1. CrO3 in Ama2: G0W0@r2SCAN calculated excess of the least direct gap over the band gap by G0W0, before the exciton 0.08 eV
2. As2W in C2/m: r²SCAN volume 17.0 Å³ per atom
3. LaO4Pa in I4_1/amd: r2SCAN, of the electrons alone, at long wavelengths refractive index 2.274, birefringence 0.033
4. I2OTa in Pmma: r2SCAN+rVV10 calculated band gap 1.11 eV
5. CsRu2P2 in I4/mmm: r²SCAN resistivity at 300 K 22.5 μΩ cm
6. InSiTe3 in P-31m: derived from G0W0@r2SCAN calculated mismatch between the G0W0 gap and 1.7 eV 0.63 eV
7. FeN2Tb in P4/mmm: derived from VASP (r2SCAN) and from harmonic phonons (PBEsol) harmonic heat capacity per volume at 298 K by PBEsol 2.75 MJ/(m³·K)
8. monoclinic MoO4Zn: r²SCAN electronic permittivity 5.50
9. Ge2TeI2 in P-3m1: vdW-DF-cx density 5.56 g/cm³
10. PbF2 in Fm-3m: HSE calculated least direct gap 5.87 eV, density 7.72 g/cm³, energy above competing phases -197 meV/atom [measured: band gap 5.0 eV (CaF2 type, approximate), density 7658 kg/m³ (cubic, fluorite type (C1))]
11. K2O13W4 in P6: LDA, for one domain at 0 K size of the longitudinal piezoelectric coefficient d along c 48.7 pC/N
12. CsH5NaRb3 in P4/nmm: r2SCAN+rVV10 formation energy -0.28 eV per atom
13. GaInPdTe3 in P3m1: GGA-PBEsol formation energy -0.28 eV per atom
14. Ca3N4OTi2 in Immm, spin-paired calculation: r2SCAN+rVV10 calculated band gap 1.19 eV
15. TlIn3I4 in Pm: r2SCAN+rVV10 density 5.98 g/cm³, energy above competing phases 1 meV/atom, cohesive energy 2.58 eV/atom
16. RbPt4Si4 in I4/m: r2SCAN, for the best-conducting or the mean polarisation photon energy at which transitions between bands give an ε2 of 1 for the best-conducting or the mean polarisation 0.49 eV, energy of the lowest plasmon for the best-conducting or the mean polarisation 14.02 eV